Calculated properties

Task: estimate the DFT (r2SCAN) result for Mg8Pd2Au (Immm, No. 71).
Answer: reflectivity at 450 nm 67 %, reflectivity at 550 nm 62 %, reflectivity at 633 nm 72 % and reflectivity at 650 nm 76 %

Task: estimate the r2SCAN+rVV10 result for BaLaTe4 (C2/m, No. 12).
Answer: La quadrupolar coupling magnitude 4.77 MHz and highest nuclear quadrupole resonance frequency of lanthanum 0.993 MHz

Q: What does DFT (r2SCAN) give for VRh6Pd (P4/mmm, No. 123)?
A: The ρ × λ (worst axis) is 8.19 ×10⁻¹⁶ Ω m².

Q: What does DFT (r2SCAN) give for YZrIrO6 (P-31c, No. 163)?
A: The energy above the ground-state hull is 103 meV per atom, the cohesive energy is 6.34 eV atom⁻¹, the mass density is 6.62 g/cm^3 and the formation energy per atom including spin-orbit coupling is -2.578 eV atom⁻¹.